Crystal & Symmetry & System & Theory & Remark & Result & measured \\
\hline
Zr6HfGeO16 & C2 & - & DFT (PBE) & doubtful & orientationally averaged effective hole mass (harmonic average) 2.245 m_e & - \\
tetragonal Pb$_{3}$ZrTi$_{2}$O$_{9}$ & P4/mmm & - & DFT (PBEsol) & - & orientationally averaged effective hole mass (harmonic average) 0.427 m_e & - \\
10H-ZnS & - & - & PW91 & - & orientationally averaged effective hole mass (harmonic average) 0.405 m_e & ZnS (phase not stated): hole mass 0.58 m_e (300 K, zincblende and wurtzite not distinguished) \\
monoclinic Ge$_{2}$SiN$_{4}$ & Cc & under biaxial strain of -1% in the (001) plane & DFT (PBEsol) & doubtful & orientationally averaged effective hole mass (harmonic average) 1.348 m_e; E$_{strained}$ − E$_{unstrained}$ 3.411 meV atom⁻¹ & - \\